Computed values

## SiO2(101) surface (α-cristobalite) bearing 4.9 OH/nm² as single silanols, reaction O-WCl4* + H2 → O-WHCl3* + HCl (co-reactant's ligand exchange; following O-H* + WCl5 → O-WCl4* + HCl; the grafted W is bonded to one O and one OH of the surface), 1.63 nm² cell
RPBE//r2SCAN+rVV10 results
remark: r2SCAN+rVV10 missed its lab check on barriers
ΔE‡ (from the adsorbed state): 0.85 eV
E_TS relative to separated reactants: 0.87 eV
reverse barrier from the adsorbed products: 0.19 eV
maximum uphill energy along the full pathway through desorption, from any state to any later one: 0.87 eV